DFT results

monoclinic hafnium(IV) oxide, Va_O–Lu_Hf complex, O site with 3 Hf ligands, mean bond length 2.08 Å, net spin moment 1 μB when the charge is 0 and 0 μB when it is -1; DD-r²SCAN (remark: such barriers missed their lab check, and real ones can be far lower); classical barrier to electron trapping by the defect in charge state 0, from configuration-coordinate curves 0.10 eV; Marcus electron-capture barrier, q = 0 0.08 eV